Simulation summary

Within r²SCAN+U, Th2S3-type Ti₂O₃ is found to have an E_form of -3.08 eV per atom. Measurements on Ti2O3 (R-3c) find a formation enthalpy of -1500 kJ/mol (298 K). Within GGA-PBEsol, XA-type Fe₂CoSi is found to have an E_form of -0.40 eV per atom. As1 C1 F5 N2 O1 S2 (No. 14) was studied in r²SCAN+rVV10, where its E_form equals -1.21 eV per atom. V13Rh3 (Amm2) was studied in r²SCAN, where its E_form equals -0.26 eV per atom. Na6Ag7 (R-3m) was studied in r²SCAN, where its E_form equals -0.04 eV per atom. Within r²SCAN+U, Ni1 O4 Se1 (No. 63) is found to have an E_form of -0.99 eV per atom. monoclinic LiYO₂ (No. 14) was studied in r²SCAN, where its E_form equals -3.16 eV per atom. ReTc3 (P63/mmc) was studied in r²SCAN, where its E_form equals 0.00 eV per atom. Within r²SCAN, Ba1 Gd1 Ge2 Zn2 (No. 194) is found to have an E_form of -0.66 eV per atom. Cu1 Si3 Tm3 (No. 12) was studied in r²SCAN, where its E_form equals -0.80 eV per atom. Na1 S2 Sn1 (No. 166) was studied in r²SCAN+rVV10, where its E_form equals -0.83 eV per atom. Au2O3 (Fdd2) was studied in r²SCAN, where its E_form equals -0.14 eV per atom. As measured, it has a formation enthalpy of -12.98 kJ/mol (298 K). As4 Fe3 Ni1 (No. 6) was studied in r²SCAN, where its E_form equals -0.13 eV per atom. Cr1 F6 Rb2 (No. 139) was studied in r²SCAN, where its E_form equals -3.04 eV per atom. Within GGA-PBEsol, MnCoAl5 (P4/mmm) is found to have an E_form of -0.23 eV per atom. As1 Ge1 Ni5 (No. 123) was studied in r²SCAN, where its E_form equals -0.24 eV per atom. Within r²SCAN, Fe1 Sb2 Zr6 (No. 189) is found to have an E_form of -0.55 eV per atom. Pb3 Zn1 Zr5 (No. 193) was studied in r²SCAN, where its E_form equals -0.44 eV per atom. F5 Na1 Te1 (No. 57) was studied in r²SCAN+rVV10, where its E_form equals -2.54 eV per atom. Within r²SCAN, Ge3 Mn5 (No. 193) is found to have an E_form of -0.19 eV per atom. Within r²SCAN, As1 Ba1 O1 Sb1 Sr3 (No. 107) is found to have an E_form of -1.86 eV per atom. La2Rh5B4 (Fmmm) was studied in r²SCAN, where its E_form equals -0.76 eV per atom. Ge2 Rh1 Y3 (No. 62) was studied in r²SCAN, where its E_form equals -0.99 eV per atom. Within r²SCAN, Ga1 Ni2 Y1 (No. 194) is found to have an E_form of -0.55 eV per atom. Nb1 O4 Ru1 (No. 109) was studied in r²SCAN, where its E_form equals -2.12 eV per atom. Ti2VIn (Fm-3m) was studied in r²SCAN, where its E_form equals -0.12 eV per atom. Within revTPSS, Mn5B6 (Cmmm) is found to have an E_form of -0.52 eV per atom. Ba2(NO3)(OH)3 (P-62m) was studied in rev-vdW-DF2, where its E_form equals -1.65 eV per atom. In1 Se2 Y1 (No. 166) was studied in r²SCAN+rVV10, where its E_form equals -1.50 eV per atom. N1 Nb3 Zn3 (No. 227) was studied in r²SCAN, where its E_form equals -0.61 eV per atom. Within r²SCAN, Ga12 O19 Sr1 (No. 186) is found to have an E_form of -2.17 eV per atom. B2 Ca3 Ni7 (No. 194) was studied in r²SCAN, where its E_form equals -0.31 eV per atom.